Simulation summary

Crystal, Method, Remark, Result
"lithium-doped CuI with a dopant concentration of 10^18.3 cm⁻³, grown at 225 °C and anion share 0.7", VASP (PBEsol with hybrid band edges), -, decimal logarithm of the hole number density per cubic centimetre 18.65; base-10 logarithm of the compensating charge per cubic centimeter 16.85
sample of GaSb grown at 400 °C (anion share 0) with 10^19.3 Cd and 10^18.3 Se dopant atoms per cubic centimeter, VASP (PBEsol with hybrid band edges), -, decimal logarithm of the hole number density per cubic centimetre 19.25; acceptor ionization energy EA 0.0118 eV; base-10 logarithm of the compensating charge per cubic centimeter 16.85; supersaturation in energy terms 0.154 eV
sample of ZnTe grown at 1000 °C (anion share 1) with 10^18.85 Li and 10^20.7 S dopant atoms per cubic centimeter, VASP (PBEsol with hybrid band edges), -, decimal logarithm of the hole number density per cubic centimetre 18.70; base-10 logarithm of the compensating charge per cubic centimeter 18.01; supersaturation in energy terms -0.0170 eV
"CuGaO2 containing 10^20.7 Zn atoms/cm³, grown at 1100 °C, anion richness 0.65 (0 = anion-poor, 1 = anion-rich) and copper share 1", our DFT code (r2SCAN), -, decimal logarithm of the hole number density per cubic centimetre 20.28; decimal logarithm of the solubility in atoms per cubic centimetre 21.20; supersaturation in energy terms -0.211 eV
"WSe2 grown in a hydrogen ambient (10^−3.5 bar, 1100 °C, anion share 0.3) with Nb at a doping level of 10^17.1 cm⁻³ and given a post-growth anneal at 425 °C", our DFT code (r2SCAN), -, decimal logarithm of the hole number density per cubic centimetre 17.02; acceptor ionization energy EA 0.0823 eV; decimal logarithm of the solubility in atoms per cubic centimetre 21.08; supersaturation in energy terms -1.66 eV
"WS2, doped with 10^20.6 cm⁻³ Nb, grown at 850 °C with anion share 0.7", our DFT code (r2SCAN), -, decimal logarithm of the hole number density per cubic centimetre 20.60; supersaturation in energy terms -0.0286 eV
"aluminum-doped 4H-SiC with a doping concentration of 10^19.5 cm⁻³, grown at 1850 °C and anion share 1", HSE06 defect energies in mass action, -, decimal logarithm of the hole number density per cubic centimetre 18.31; supersaturation in energy terms -0.291 eV
"sodium-doped SnSe with a dopant concentration of 10^17.5 cm⁻³, grown at 450 °C and anion share 1", VASP (PBEsol), -, decimal logarithm of the hole number density per cubic centimetre 19.97; base-10 logarithm of the compensating charge per cubic centimeter 12.66; supersaturation in energy terms -0.600 eV
"phosphorus-doped CdTe with a dopant concentration of 10^17.75 cm⁻³, grown at 1000 °C and anion share 0.2", VASP (PBEsol with hybrid band edges), -, decimal logarithm of the hole number density per cubic centimetre 17.45; base-10 logarithm of the compensating charge per cubic centimeter 17.29; supersaturation in energy terms -0.555 eV
"silicon with gallium and antimony concentrations of 10^20 and 10^16 cm⁻³ respectively, grown at 1200 °C under a hydrogen partial pressure of 10^−1 bar and post-annealed at 300 °C", our DFT code (r2SCAN), -, decimal logarithm of the hole number density per cubic centimetre 20.00; decimal logarithm of the solubility in atoms per cubic centimetre 20.51; supersaturation in energy terms -0.274 eV
"MoS2 grown in a hydrogen ambient (10^−3.5 bar, 900 °C, anion share 0.4) with Nb at a doping level of 10^19.4 cm⁻³ and given a post-growth anneal at 425 °C", our DFT code (r2SCAN), "hydrogen from H2 or its compound with the anion, whichever gives it the lower chemical potential", decimal logarithm of the hole number density per cubic centimetre 18.90; decimal logarithm of the solubility in atoms per cubic centimetre 20.45; supersaturation in energy terms -0.592 eV
"beryllium-doped BP with a dopant concentration of 10^19.6 cm⁻³, grown at 1100 °C and anion share 0.35", VASP (PBEsol with hybrid band edges), -, decimal logarithm of the hole number density per cubic centimetre 19.59; decimal logarithm of the solubility in atoms per cubic centimetre 19.08; supersaturation in energy terms 0.294 eV
"zinc-doped GaP with a dopant concentration of 10^16.72 cm⁻³, grown at 1000 °C and anion share 0.48", VASP (PBEsol with hybrid band edges), -, decimal logarithm of the hole number density per cubic centimetre 16.70; acceptor ionization energy EA 0.0451 eV; supersaturation in energy terms -1.44 eV
"zinc-doped GaSb with a dopant concentration of 10^18.16 cm⁻³, grown at 425 °C and anion share 0.7", VASP (PBEsol), -, decimal logarithm of the hole number density per cubic centimetre 18.70; decimal logarithm of the solubility in atoms per cubic centimetre 20.56; supersaturation in energy terms -0.779 eV
"GaAs, doped with 10^17 cm⁻³ Mg and 10^15 cm⁻³ O, grown at 400 °C with anion share 0", VASP (PBEsol), -, decimal logarithm of the hole number density per cubic centimetre 17.00; supersaturation in energy terms 1.06 eV
"ZnTe grown in a hydrogen ambient (10^0 bar, 1000 °C, anion share 0.25) with As at a doping level of 10^19.43 cm⁻³ and given a post-growth anneal at 700 °C", VASP (PBEsol with hybrid band edges), -, decimal logarithm of the hole number density per cubic centimetre 19.40; base-10 logarithm of the compensating charge per cubic centimeter 18.2; supersaturation in energy terms -0.0569 eV
"CuI with 33% CuBr, doped with 10^16.5 cm⁻³ Li, grown at 350 °C with anion share 1", HSE (33% exact exchange) defect energies in mass action, -, decimal logarithm of the hole number density per cubic centimetre 20.57; base-10 logarithm of the compensating charge per cubic centimeter 13.67
"beryllium-doped GaAs with a dopant concentration of 10^20 cm⁻³, grown at 900 °C and anion share 0.4", VASP (PBEsol with hybrid band edges), -, decimal logarithm of the hole number density per cubic centimetre 19.96; base-10 logarithm of the compensating charge per cubic centimeter 18.54; supersaturation in energy terms -0.0173 eV
Be-doped (10^19.89 cm⁻³) GaSb alloyed with 43% GaAs and grown at 700 °C with an anion share of 0.65, our DFT code (r2SCAN), -, decimal logarithm of the hole number density per cubic centimetre 19.89; base-10 logarithm of the compensating charge per cubic centimeter 14.05; decimal logarithm of the solubility in atoms per cubic centimetre 20.52; supersaturation in energy terms -0.348 eV
"beryllium-doped GaSe with a dopant concentration of 10^17.5 cm⁻³, grown at 600 °C and anion share 1", VASP (PBEsol with hybrid band edges), -, decimal logarithm of the hole number density per cubic centimetre 13.68; base-10 logarithm of the compensating charge per cubic centimeter 17.14; decimal logarithm of the solubility in atoms per cubic centimetre 16.45; supersaturation in energy terms 0.321 eV
"lithium-doped CdTe containing 10 mol% ZnTe, with a dopant concentration of 10^18.9 cm⁻³, after growth in 10^0 bar of hydrogen at 1000 °C and anion share 1 followed by annealing at 600 °C", VASP (PBEsol with hybrid band edges), -, decimal logarithm of the hole number density per cubic centimetre 18.08; acceptor ionization energy EA 0.0493 eV; decimal logarithm of the solubility in atoms per cubic centimetre 21.39; supersaturation in energy terms -0.510 eV
"silicon (dopant: gallium, concentration: 10^19.1 atoms/cm³, growth temperature: 900 °C)", VASP (PBEsol), -, decimal logarithm of the hole number density per cubic centimetre 19.10; base-10 logarithm of the compensating charge per cubic centimeter 12.41; decimal logarithm of the solubility in atoms per cubic centimetre 19.88; supersaturation in energy terms -0.213 eV
Be-doped (10^17.9 cm⁻³) GaAs alloyed with 40% GaP and grown at 900 °C with an anion share of 0.4, our DFT code (r2SCAN), -, decimal logarithm of the hole number density per cubic centimetre 17.83; supersaturation in energy terms -1.09 eV
"phosphorus-doped ZnTe containing 36 mol% MgTe, with a dopant concentration of 10^18.5 cm⁻³, after growth in 10^−1 bar of hydrogen at 830 °C and anion share 0.67 followed by annealing at 450 °C", VASP (PBEsol with hybrid band edges), -, decimal logarithm of the hole number density per cubic centimetre 17.35; supersaturation in energy terms 0.178 eV